Calculations on the reaction [CH3S]* + HfCp(NMe2)3 → NMe2* + [CH3S]Hf(C5H5)(NMe2)2 (HfCp(NMe2)3 = (cyclopentadienyl)tris(dimethylamido)hafnium) at a full inhibitor layer of methanethiol (bound by MeSH → CH3S* + ½ H2; 8.1 per nm²), less one molecule per cell, on bare (110) face of tungsten (10 Pa gas pressure, 1.48 nm² cell) with transition-state theory on r²SCAN+rVV10 (remark: not checked against measurements; from a constrained structure, not a true saddle; the final products' energy is unknown; the reference layer relaxed to a lower form; with estimated vibrations) yield a log10 of the net rate per site in s⁻¹, ignoring competing reactions (150 °C) of -59.8, a log10 of the net rate per site in s⁻¹, ignoring competing reactions (250 °C) of -49.8 and a log10 of the net rate per site in s⁻¹, ignoring competing reactions (350 °C) of -42.9.